Computed values

Task: estimate the r2SCAN+rVV10 result for Cs2Rb2NBr (Pm) (on the lattice of Cs2Rb2NCl) (remark: doubtful).
Answer: DOS within ~0.4 eV of E_F 0.207 states/eV per atom

Q: What does GGA-PBEsol give for trigonal MgZn₃O₄ (#156) ((0001) biaxial strain, ε = -1%)?
A: The perpendicular strain ε_⊥ along the (0001) normal is 1.034 %.

Q: What does optB86b-vdW give for PdAgNiIn (P3m1)?
A: The volume is 16.2 Å³/atom.

Task: estimate the GFN1-xTB (tight binding) result for cubic GaAlAs₂ (#216).
Answer: ΔE vs. R3m order 0.060 meV per atom

Q: What does GGA-PBEsol give for Nb5N6 (P63/mcm) (+1.2% uniaxial strain along [11-20]) (remark: doubtful)?
A: The DOS within ~0.4 eV of E_F is 0.287 states/eV per atom.

Q: What does GGA-PBE give for zinc-blende gallium bismuthide (#216) ((110) biaxial strain, ε = -3%)?
A: The lowest zone-centre optic mode frequency (negative when imaginary) is 174.3 cm^-1.

Task: estimate the GGA-PBE result for tetragonal CaNi₂As₂ (#139) (at the lattice parameters of EuNi₂As₂).
Answer: mean nearest-neighbour distance 2.540 Å and average nearest-neighbor distance at the 16-coordinate Ca site 3.233 Å

Task: estimate the revPBE+D3(BJ) result for hexagonal Li3P (P63/mmc) (+3% biaxial strain in the (0001) plane).
Answer: energy relative to the unstrained structure 10.33 meV per atom and average in-plane stress (σ_xx + σ_yy)/2 (tensile > 0) 3.983 GPa